Task: estimate the DFT (r2SCAN) result for MnPt4Cu3 [I4/mmm].
Answer: logarithmic derivative of the magnetic moment with respect to volume 0.48 and bulk modulus of elasticity 202 GPa

Q: What does DFT (r2SCAN) give for Eu2O2Te [I4/mmm]?
A: The logarithmic derivative of the magnetic moment with respect to volume is 0.03 and the bulk modulus of elasticity is 50.4 GPa.